Simulation summary

A thin (001)-oriented layer of SiO2 (silica) (thickness ~9 Å, S replacing the outermost O atoms) was studied in DFT-PBEsol (remark: doubtful), where its height difference Δz between the highest and lowest atoms equals 9.360 Å. Within DFT-r2SCAN, Cl substituting for Se (next to 1 Pt and 2 Zr) in a sheet of ZrPtS2Se2 (12.5% Cl) is found to have a height difference Δz between the highest and lowest atoms of 3.969 Å, an average nearest-neighbor distance at the 3-coordinate dopant site of 2.810 Å and a per-atom area change ΔA/A_0 of -3.288 %.